{"formula": "TaWSi", "sg": "Pnma", "xc": "r2SCAN", "free-carrier plasma energy without interband screening [eV]": 4.16, "lowest bare plasma energy over all polarisations [eV]": 3.59, "lowest-energy plasmon [eV]": 22.28, "solar-weighted absorptance of an optically thick sample [%]": 41, "daylight transmission at 10 nm thickness [%]": 22, "bandwidth of hyperbolic dispersion [eV]": 0.00}
{"formula": "C15H10BF2NO", "sg": "P-1", "xc": "HSE06", "theoretical Eg (direct) [eV]": 2.79, "theoretical Eg (with SOC) [eV]": 2.79}
{"formula": "Fr2CaTe2", "sg": "Ibam", "xc": "r²SCAN+rVV10", "mean Bader effective charge QB of Fr [e]": 0.76, "mean Bader effective charge QB of Ca [e]": 1.42, "mean Bader effective charge QB of Te [e]": -1.47}
{"formula": "Ti2Pd2In", "sg": "P42/mnm", "xc": "r2SCAN", "real permittivity ε′ at 633 nm": -3.9, "Im(ε) at 633 nm": 26}
{"formula": "Sb4SiTe7", "sg": "P-3m1", "xc": "r²SCAN+rVV10", "main component Vzz of the EFG tensor at Si [×10²¹ V/m²]": 0.186, "electric field gradient asymmetry η at the silicon nucleus": 0.00}
{"formula": "Na3YF7", "sg": "Cm", "xc": "HSE06", "theoretical VBM–CBM gap [eV]": 0.00}
{"formula": "BaY4S6", "sg": "Cmcm", "xc": "r2SCAN", "Fermi-level DOS projected onto Ba 5d orbitals (per eV per Ba atom)": 0.098, "Fermi-level DOS projected onto Y 4d orbitals (per eV per Y atom)": 0.67, "Fermi-level DOS projected onto S 3p orbitals (per eV per S atom)": 0.064}
{"formula": "LaYIn", "sg": "P63/mmc", "xc": "r2SCAN", "normalized volume derivative of the magnetic moment, (V/M)(dM/dV)": 0.43, "bulk modulus [GPa]": 46.1}
{"formula": "Zr5C4O", "sg": "Immm", "xc": "r2SCAN", "abs. cross section per particle volume (small sphere in water, 400–700 nm) [μm²/μm³]": 14, "abs. cross section per particle volume (small sphere in water, 700–1350 nm) [μm²/μm³]": 13}
{"formula": "LaCmZr2O7", "sg": "Imma", "xc": "r2SCAN", "effective electron mass in the b direction [mₑ]": 0.74, "electron effective mass along c [mₑ]": 0.82, "electron effective mass along [100] [mₑ]": 0.89}
{"formula": "NbMoSi", "sg": "Pnma", "xc": "r2SCAN", "mean atomic volume [Å³/atom]": 15.5}
{"formula": "CaNb2Ir2", "sg": "I4/mmm", "xc": "r2SCAN", "C11 [GPa]": 243, "C12 [GPa]": 126, "C13 [GPa]": 116, "C33 [GPa]": 217, "C44 [GPa]": 46.1, "C66 [GPa]": 68.4}
{"formula": "CrCoRuGa", "sg": "F-43m", "xc": "r2SCAN", "shear modulus μ [GPa]": 112, "Young modulus [GPa]": 283, "Poisson coefficient": 0.27, "density ρ [g/cm³]": 9.31, "bulk modulus [GPa]": 201, "universal anisotropy index (5G_V/GR + KV/KR − 6)": 0.48}
{"formula": "CaRh2IrGa4", "sg": "R-3m", "xc": "r2SCAN", "real permittivity ε′ at 633 nm": 3.1, "Im(ε) at 633 nm": 20}
{"formula": "V3Ir4Al8", "sg": "Pm-3m", "xc": "r2SCAN", "V spin moment magnitude (with SOC) [μ_B]": 2.07, "total spin moment (SOC included) [μB per formula unit]": 7.38}
{"formula": "Ca2Mg5Si8O22F2", "sg": "C2/m", "xc": "r2SCAN", "hole effective mass at 27 degrees from the direction perpendicular to the ab plane [mₑ]": 1.7, "hole effective mass at 2° from [10−1] [mₑ]": 11}